Q: What does rev-vdW-DF2 give for the surface reaction CH3CH2I* → CH2CH2I* + H* on the (0001) face of ruthenium at an initial methylcyclopentadienyl (MeCp) coverage of 1.9 nm⁻² (simulation cell of 1.59 nm² in the surface plane) (remark: not checked against measurements; an adsorbed state may be short-lived)?
A: The reaction energy E_rxn, non-interacting separate adsorbates is 0.07 eV.

Task: estimate the DFT-HSE06 result for a Cd-on-Ga substitution next to an In-on-Ga substitution in GaN (charge 0, spin 1/2, about Cs symmetry, nucleus: Ga with 4 N at 1.93 to 1.95 Å, 1.95 Å from the atom with the most spin, mean of 2 alike) (remark: the isotropic part lacks core polarization).
Answer: gallium-69 contact hyperfine constant -83.3 MHz and Ga-69 dipolar hyperfine constant A_dip (A∥ = A_iso + 2A_dip) 1.26 MHz

Q: What does DFT-r2SCAN give for an Y-on-Sn substitution next to interstitial H in α-SnO (in the q = 0 charge state) (remark: such values missed their lab check, which had only other elements)?
A: The initial-state Sn 3d BE shift vs. the perfect crystal (avg. of 4 atoms, 3.1 Å from defect center) is 0.05 eV, the Sn 3d initial-state CLS (binding-energy scale, perfect-crystal reference) of one atom at a distance of 4.1 Å from the defect centre is 0.02 eV and the Sn 3d initial-state CLS (binding-energy scale, perfect-crystal reference) of one atom at a distance of 4.2 Å from the defect centre is 0.04 eV.

Q: What does LAK on r2SCAN geometries give for an O atom (bonded to 1 In and 3 Zn; 2.60 Å from the defect) at an O vacancy holding one H (charge -1; as H on metal; the missing O was bonded to 1 In and 3 Zn; nearest metals In at 1.5 Å, Zn at 1.8 Å, Zn at 1.9 Å, Zn at 2.2 Å and In at 3.3 Å) in amorphous indium zinc oxide with an atomic In:Zn ratio of 1:3 (remark: such values missed their lab check; a learned potential made the glass; it may ionize in a larger cell; metals trap two of the electrons, and in HSE06 such forms are almost never as stable as charge +1)?
A: The C_Q(¹⁷O) is -1.88 MHz.

Q: What does HSE06 ΔSCF on r2SCAN+rVV10 geometries give for an Al atom (bonded to 3 Cl, and to O of the surface) of intact adsorbed AlCl3 on bare monoclinic HfO2(-111) (coverage 0.76 per nm²) (remark: its lab check passed, but had no case like this; its calibration, in a metal, may not carry over)?
A: The Al 2p3/2 core ionization energy (relative to the vacuum level of the surface with no adsorbate, calibrated using one experimental peak) is 79.91 eV.

Q: What does r2SCAN with HSE06 band edges give for Ni on In's site in InAl3As4 in P-43m (an ordered alloy) (remark: less sure for a partly filled d or f shell; this method missed its lab check)?
A: The (0/-) level relative to the valence band maximum is 0.83 eV, the (0/-) level's depth below the conduction band minimum is 1.32 eV, the (-/2-) level relative to the valence band maximum is 1.75 eV and the (-/2-) level's depth below the conduction band minimum is 0.40 eV.

Q: What does optB86b-vdW on r2SCAN geometries give for Ge migration by the vacancy mechanism in IrSi in Pnma (on Si's site, paired with a vacancy of Si, axes b < a < c) (remark: not checked against measurements; activation energies built on it missed their lab check)?
A: The migration energy along [010] is 1.31 eV, the upper bound on the migration barrier for three-dimensional diffusion is 1.93 eV and the peak energy of the highest impurity–vacancy exchange step, measured from the most strongly bound impurity–vacancy pair is 1.05 eV.

Task: estimate the r2SCAN+rVV10 result for a single Os adatom on clean InAs(110).
Answer: nearest-neighbour distance to As at the saddle point for the most facile hop 2.29 Å, adatom z coordinate at the saddle point of the easiest hop, with the clean surface's topmost atom at z = 0 1.15 Å, Bader charge at the transition state of the lowest-barrier hop -0.24 e and absolute Hirshfeld spin moment of the adatom at the saddle point of the easiest hop 1.93 Bohr magnetons

Task: estimate the LC-ωPBE-D3(BJ)/SMD//B3LYP-D4 result for the aqueous cleavage of the Si-C bond of Si(OH)3-CH3 (a cluster model of a low-k organosilicate) by water (6 further explicit waters, in pure water, dissociative path) (remark: this method missed its lab check).
Answer: reactant-complex free energy at 25 °C, referenced to the free reactants 11.0 kJ/mol, Gibbs energy of the first transition state relative to the separated reactants (Si-C breaks and 3 H transfers, 25 °C) 195.3 kJ/mol, intermediate-state free energy ΔG measured from the separate reactants at 25 °C (bond ruptured, nothing bound in its place) 121.0 kJ/mol and Gibbs free energy change from the separated reactants to the product complex at 25 °C -71.2 kJ/mol

Task: estimate the ωB97M-V/C-PCM//B3LYP-D4 result for Ge-Ge scission by OH⁻(aq) (Ge model cluster: Ge(GeH3)(OH)F-GeH3) (explicit solvation by 3 further H2O, 1 mol dm⁻³ etchant, by an associative mechanism) (remark: this method missed its lab check).
Answer: Gibbs free energy change from the separated reactants to the product complex at 25 °C -35.8 kJ/mol

Q: What does harmonic transition-state theory on r2SCAN+rVV10//rev-vdW-DF2 give for the breakup of surface-bound SiClI2 into surface-bound SiClI and I fragments on (021)-oriented, Si-terminated C49 TiSi2 (crystal axes chosen so that a < c < b) (remark: the same calculation in rev-vdW-DF2 missed its lab check on barriers; the surface itself rearranges; an adsorbate has partly split; further bonds break past the saddle)?
A: The log10 of the forward rate constant in s⁻¹ at 200 °C is 11.1, the log10 of the forward rate constant in s⁻¹ at 300 °C is 11.3 and the log10 of the forward rate constant in s⁻¹ at 400 °C is 11.5.

Q: What does PBEsol on r2SCAN geometries give for La solute in HfC in Fm-3m, cubic (element-rich limits at μi = μi(pure element) or where a vacancy formation energy reaches zero, other compounds neglected) (remark: the same calculation in r2SCAN missed its lab check; this route is in doubt)?
A: The equilibrium activation energy for diffusion by the Hf vacancy mechanism, relative to its most stable site (Hf-rich limit) is 10.36 eV and the equilibrium Ea for Hf-vacancy-assisted diffusion from the ground-state site, C-rich is 9.14 eV.

Task: estimate the PBEsol on r2SCAN geometries result for a La-on-Nb substitution in Nb4N3 in I4/mmm, tetragonal (most favorable crystallographically distinct site) (remark: not checked against measurements).
Answer: defect formation energy of dissolved La, chemical potentials fixed by bulk La and bulk Nb 1.87 eV

Task: estimate the DFT-HSE06 result for a F-on-Se substitution in orthorhombic Sb2Se3 in Pnma, orthorhombic (4c Wyckoff site, 3 Sb neighbors at an average of 2.87 Å, chemical potentials referenced to the elemental phases (Δμi = 0)) (remark: not checked against measurements).
Answer: ΔHf (EF = E_VBM + Eg/2) -2.35 eV, preferred defect charge q with the electron chemical potential at mid-gap 1 e, formation energy at the VBM for charge state +1 -3.07 eV and formation energy at the VBM for charge state -1 -0.69 eV

Q: What does PBE0-D3(BJ) on r2SCAN+rVV10 geometries give for the reaction Si-O + NH3 → Si-NH2 + H-O of one molecule with one Si-O bond in CaMgSi2O6 (amorphous) (at a 1.68 Å scissile bond chosen as representative, where the attacked silicon has 4 O ligands and the leaving oxygen binds 2 Si and 1 Ca at 89° and 124° to the bond) (remark: barely checked against measurements; a learned potential made the glass; other bonds change too; probably about 0.2 eV too low, to judge by coupled cluster on molecules; the search is unsure in glasses with a metal; the highest of 2 saddles; includes the molecule's move from another atom, where it may react more easily)?
A: The E_act with respect to the molecule's most favorable state next to the bond is 0.58 eV.

Task: estimate the optB86b-vdW on r2SCAN geometries result for Pd solute in MoC in P-6m2, hexagonal (element-rich limits at μi = μi(pure element) or where a vacancy formation energy reaches zero, other compounds neglected) (remark: not checked against measurements).
Answer: Mo-rich equilibrium activation enthalpy of interstitial diffusion, with its most stable site as the zero of energy 7.82 eV and C-rich equilibrium activation enthalpy of interstitial diffusion, with its most stable site as the zero of energy 8.27 eV

Q: What does PBEsol on rescaled r2SCAN geometries give for a freestanding 0.37-nm-thick (010)-oriented thin film of Ni2Si in Pnma, orthorhombic (2-monolayer film, J ∥ [100], 300 K) (remark: not checked against measurements)?
A: The ballistic-limit G/W is 7.21 G₀/nm, the Sharvin conductance per unit cross section GSh/A is 1.51 ×10¹⁵ S/m², the per-area ballistic conductance ratio (G/A)/(G/A)_bulk is 2.20 and the ratio of electrical conductivity to that of the bulk for a common constant relaxation time is 1.87.

Q: What does DFT-PBEsol give for antipolar Pbca-HfO2 with 6.25% of the host cations replaced by scandium and 1.56% of the oxygen sites left vacant to compensate (film constrained in plane to the (111) net of the polar phase, biaxially strained by -1%, own lowest-energy orientation, alloy modeled by one Hf30Sc2O63 SQS) (remark: not checked against measurements)?
A: The shortest lattice parameter of the pseudocubic cell is 4.982 Å, the intermediate axis length of the pseudocubic unit cell is 5.037 Å and the length of the longest pseudocubic cell edge is 5.203 Å.

Q: What does DD-PBE0 on HSE06 geometries give for a Cl-on-O substitution next to a Ga-on-Zr substitution in monoclinic ZrO2 (charge -1, spin 1/2, on the O site with 3 Zr at a mean 2.09 Å, about C1 symmetry, nucleus: Zr with 7 O at 2.07 to 2.27 Å, 3.18 Å from the atom with the most spin) (remark: hardly checked against measurements for such a metal; this charge is never the stable one; much of the isotropic part may be the PAW potential's error; the isotropic part is numerically unsure by about 3 MHz; the orbital term is left out, and may be large; the isotropic part lacks core polarization)?
A: The isotropic ⁹¹Zr HFCC is 33.8 MHz.

Q: What does DFT-r2SCAN give for O interstitial in amorphous In-Zn-O (In:Zn = 5:1) (at a site where it sits at charge 0 as a peroxide ion, one O bonded to Zn at 2.02 and 2.04 Å and In at 2.26 Å, the other O to In at 2.14 and 2.15 Å) (remark: a learned potential made the glass; not checked against measurements, and a related check on crystals missed; a single hole may be bound too weakly; one site in one model; includes a lasting rearrangement of the glass)?
A: The (0/-) level's depth below the conduction band minimum is 0.75 eV and the (0/-) level relative to the valence band maximum is 0.12 eV.

Q: What does r2SCAN-D4/SMD//B3LYP-D4 with no outer waters give for [Cr(C2H4NO2)(H2O)4]²⁺ + C2H4NO2⁻ = [Cr(C2H4NO2)2(H2O)2]⁺ + 2 H2O (aqueous) (ligand, in any protonation state: glycinate) (remark: the same calculation in ωB97M-V/SMD missed its lab check; the method's mean absolute error on like measurements is 10.1 log units)?
A: The lg K for complex formation at 25 °C is 19.7.

Task: estimate the r2SCAN+rVV10 result for the band of the skeletal bend at N bonded to two C and Hf (mixed with the skeletal bend at Hf bonded to Ge and three N; the higher in wavenumber of 2 such; one mode per cell) at the reacting site after the step Ge-H* + Hf(NEtMe)4 → Ge-Hf(NEtMe)3* + HNEtMe on H-terminated Ge(100)-(2×1) (one H per dimer atom) (lateral cell size 1.3 nm²) (remark: the product may have lower forms).
Answer: relative weight of the specified vibration in the band 41 %

Task: estimate the PBEsol on r2SCAN geometries result for an extra Mo atom in amorphous sp²-bonded BN (charge +3, Fermi level at mid-gap, mean over cells' lowest sites) (remark: not checked against measurements; the glass is a bond-switching model; the guest binds to a flaw of the glass in some cells; the glass settled further in some cells; this method may prefer other sites).
Answer: solution energy with bulk molybdenum as the reference state 5.35 eV and incorporation energy relative to an isolated Mo atom -1.77 eV

Task: estimate the r2SCAN on HSE06 geometries result for a S-on-C substitution next to a vacant Si site in 4H-SiC (4H polytype, charge 0, spin 1, on the hexagonal site of C and the hexagonal site of Si, about Cs symmetry, nucleus: C with 4 Si at 1.88 to 1.90 Å, 2.95 Å from the atom with the most spin, mean of 2 alike).
Answer: atomic spin population (Voronoi partitioning) 0.042 electrons

Q: What does HSE06 on r2SCAN geometries give for a Zn atom (bonded to 4 O and 1 H; to 4 O without the defect; 2.07 Å from the defect) at an O vacancy holding one H (charge -1; as H on metal; the missing O was bonded to 1 Ga and 2 Zn; nearest metals Zn at 1.6 Å, Ga at 1.6 Å, Zn at 2.6 Å, Zn at 2.7 Å and Zn at 3.4 Å) in amorphous multicomponent oxide with In, Ga and Zn cations in a mole ratio of 2:1:1 (remark: such values missed their lab check; a learned potential made the glass; it may ionize in a larger cell; metals trap two of the electrons, and in HSE06 such forms are almost never as stable as charge +1; the sign means little, as η is near 1)?
A: The ⁶⁷Zn NMR quadrupolar coupling parameter C_Q is 16.9 MHz.

Q: What does transition-state theory on rev-vdW-DF2//r2SCAN+rVV10 give for the reaction N-H* + AlCl3 → N-AlCl2* + HCl (first ligand exchange) on TiN(111), with a full layer of NH in the places of the next N (0.93 nm² slab cell) (remark: r2SCAN+rVV10 missed its lab check on barriers; the products lie above the transition state)?
A: The log10 of the rate coefficient in s⁻¹ for crossing the barrier out of the adsorbed state at 100 °C is 2.5, the log10 of the rate coefficient in s⁻¹ for crossing the barrier out of the adsorbed state at 200 °C is 4.6, the log10 of the rate coefficient in s⁻¹ for crossing the barrier out of the adsorbed state at 300 °C is 6.0 and the log10 of the rate coefficient in s⁻¹ for crossing the barrier out of the adsorbed state at 400 °C is 7.0.

Q: What does r2SCAN on HSE06 geometries give for a Sn-on-Si substitution next to interstitial Na in quartz (SiO2) in P3221, trigonal (charge 0, spin 1/2, about C1 symmetry, nucleus: O with 1 Si at 1.59 Å, 1 Sn at 2.03 Å and 1 Na at 2.34 Å, 2.03 Å from the atom with the most spin) (remark: in a test radical the isotropic part was over 25% off the all-electron value)?
A: The isotropic part of the ¹⁷O hyperfine tensor is -13.0 MHz and the ¹⁷O anisotropic HFCC A_aniso (A∥ = A_iso + 2A_aniso) is -3.59 MHz.

Q: What does DFT-r2SCAN give for H interstitial near the amorphous HfO2/amorphous In2O3 interface (site in a-In2O3 at 0.6 Å from interface no. 1, bound to 1 O in the +1 state and to 2 Hf plus 1 In in the -1 state) (remark: one site in one model; one charge is only metastable; its depth differs with its charge; the same calculation in HSE06 missed its lab check)?
A: The +1/0 trap level above the valence band edge of amorphous In2O3 is 4.49 eV and the +1/-1 trap level above the valence band edge of amorphous In2O3 is 2.53 eV.

Q: What does DD-RSH-CAM give for interstitial Ta in BiSbTe3 in P2/m, monoclinic (alloy with an ordered atomic arrangement)?
A: The shortest Ta–Te bond length, q = +5 is 2.65 Å, the shortest Ta–Te bond length, q = +3 is 2.73 Å, the shortest Ta–Te bond length, q = +2 is 2.79 Å and the shortest Ta–Sb bond length, q = +1 is 2.77 Å.

Q: What does rev-vdW-DF2 on r2SCAN+rVV10 geometries give for the reaction Si-C + HCl → Si-Cl + H-C of one molecule with one Si-C bond in a-SiOCN containing 11 at.% H (Si40O40N18C10H14 cell) (avg. over 3 typical bond sites) (remark: barely checked against measurements; the glass is a bond-switching model; probably about 0.2 eV too low, to judge by coupled cluster on molecules; many such bonds gave no path; at some sites a higher saddle may lie on the way)?
A: The transition-state energy relative to the gas-phase molecule and pristine glass is 1.77 eV and the E_act with respect to the molecule's most favorable state next to the bond is 2.17 eV.

Q: What does PBE0-D3(BJ)/SMD//B3LYP-D4 give for the Si–N bond-breaking reaction of Si(OH)F2-NHSiH3 (a cluster representing silicon nitride) with HF and HCl in water (extra explicit H2O: 3, etchant: 1 mol/L, preassociated, mechanism: associative, path: alternative to lowest found) (remark: this method missed its lab check; rough, as a constrained structure stands in for a saddle; ωB97M-V's Si-N barriers are far below those from measured etch rates)?
A: The Gibbs free energy barrier at 25 °C (largest rise from the reactants or any preceding minimum) is 58.0 kJ/mol.

Task: estimate the optB88-vdW//rev-vdW-DF2 result for CNH* on Si/Ti-terminated Ti5Si3(0001) (remark: the same calculation in rev-vdW-DF2 missed its lab check; the program warned about an electronic state; an adsorbed atom has sunk below the surface).
Answer: energy of formation from CH4(g), NH3(g) and H2(g) -0.08 eV